| crystal | symmetry | case | theory | remark | result | observed |
|---|---|---|---|---|---|---|
| CaSrC₂O₆ | R-3, #148 | - | LDA | - | energy of formation -2.6 eV/atom | - |
| zinc-blende SnC | - | B on the Sn site (B_Sn), 25% B | TPSS | doubtful | net spin moment of the cell 0.120 μB; largest spin moment on one atom 0.017 μB | - |
| MnYAs₂ | P4/nmm, #129 | - | PBE | - | calculated band gap 0.0 eV | - |
| WTiSi₄ | F222, #22 | - | PET-OMat-S (machine-learned potential) | - | bulk modulus 179 GPa | - |
| orthorhombic tridymite (SiO₂) | C222₁, #20 | (110) face, 13.2 Å film | HSE06@PBE | - | calculated band gap 3.5 eV | bulk SiO2 (phase not stated): band gap = 9.0 eV (indirect) |
| Ga₄InAs₅(100) | I-4, #82 | 18.2 Å film | LDA | - | calculated band gap 0.8 eV | Ga0.8In0.2As (alloy, F-43m): band gap = 1.13 eV (film, 300 K, direct, epitaxial single crystal on (100) GaAs, n = 1e17 to 1e18 cm-3, electroreflectance) |
| MoWTa(100) | Fmm2, #42 | 7.9 Å film | PBE | - | density of states within about 0.2 eV of the Fermi level 0.956 states/eV per atom | - |
| FeB-type TiSi(001) | Pnma, #62 | 10.0 Å film | LDA | - | density of states within about 0.2 eV of the Fermi level 0.892 states/eV per atom | - |
| NiCoSi₄(110) | I4₁/amd, #141 | 3.8 Å film | r2SCAN | - | work function 4.7 eV | - |
| ScLuSi₂O₇ | C2, #5 | - | PBEsol | - | mean electron mass 2.04 m_e | - |
| Pb₃SnBa₄S₈ | P1, #1 | - | r2SCAN | - | density 5.204 g/cm³; mean distance to the nearest neighbour 2.803 Å; lattice constant a 6.233 Å; lattice constant b 6.308 Å; lattice constant c 12.57 Å; mean distance from Sn to its 3 nearest neighbours 2.599 Å | - |
| Ga₂TeSe | P6₃mc, #186 | free-standing 2D crystal, 2 layers | PBE+D3(BJ) | doubtful | electron affinity 3.9 eV | - |
| SnHfS₄ | P2/m, #10 | - | rev-vdW-DF2 | - | volume 23 Å³/atom | - |
| GaTe | - | neutral Ga-on-Te antisite defect (Ga_Te) in a sheet, 36-atom cell, Te-rich | PET-OMat-S (machine-learned potential) | - | defect formation energy 2.7 eV | - |
| Ca₃SrAs₂H₂ | Fmmm, #69 | - | PBE | - | energy of formation -0.9 eV/atom | - |
| WSSe | P-3m1, #164 | free-standing 2D crystal, 2 layers | MACE-MPA-0+D3(BJ) (machine-learned potential) | - | cleavage energy 0.5 J/m2 | - |
| Al₅ScN₆ | C2/m, #12 | S on the N site (S_N) (site 2 of 2), 1 in 18 | PET-OMat-S (machine-learned potential) | - | substitution energy 3.6 eV | - |
| SnCu₄Mg | F-43m, #216 | Zn on the Cu site (Zn_Cu), 1 in 16 | PBEsol | - | lattice constant a 6.988 Å; mean distance from the doped site to its 6 nearest neighbours 2.465 Å; change in volume per atom 0.763 % | - |
| AgTaO3 | R-3c | (11-20) surface, 5.5 Å film | PBE0@PBE | - | ionization energy 7.1 eV | - |
| ferroelectric orthorhombic ZrO₂(100) | - | 13.1 Å film | SevenNet-l3i5+D3(BJ) (machine-learned potential) | - | surface energy 1.5 J/m2 | ZrO2 (monoclinic, P21/c): mean surface energy = 3.4 J/m² (surface enthalpy, anhydrous surface, averaged over facets, calorimetry on nanoparticles) |
| ZnCdAl4O8 | F-43m | - | SevenNet-0 (machine-learned potential) | - | bulk modulus 182 GPa | - |
| orthorhombic TaLaO₄(010) | - | 15.0 Å film | PBE | - | calculated smallest direct gap 3.439 eV | - |
| Si₂CGe(11-20) | R3m, #160 | 5.3 Å film | PBEsol | - | work function 5.0 eV | - |
| NbAg₂AsO₆ | R32, #155 | - | PBEsol | doubtful: the cell and its end members may not have kept one structure | energy of mixing from AgAsO3 and AgNbO3 in the R-3c structure 28.39 meV/atom | - |